DFT results

We ran rev-vdW-DF2//r²SCAN+rVV10 on the reaction O-H* + HfCl4 → O-HfCl3* + HCl on hydroxylated SiO$_2$(101) in the α-cristobalite phase with 4.9 single (Q³) silanol sites per nm² (1.63 nm² cell) (remark: r2SCAN+rVV10 missed its lab check on barriers; a higher saddle may lie on the way) and found that its reaction barrier from the adsorbed state is 0.30 eV and its ΔE$_{TS}$ (vs. separated reactants) is -0.62 eV. When the reaction NH3(g) → NH2* + H* (dissociative adsorption) at two top atoms that surface each other across a trough (bare Si and bare Si) on otherwise hydrogen-terminated Si(110) surface (1.25 nm² cell) is calculated with RPBE//r²SCAN+rVV10 (remark: r2SCAN+rVV10 missed its lab check on barriers), the energy barrier measured from the adsorbed state is 0.17 eV, the relative energy of the transition state (zero = separated reactants) is -1.00 eV and the energy barrier of the reverse step is 0.96 eV.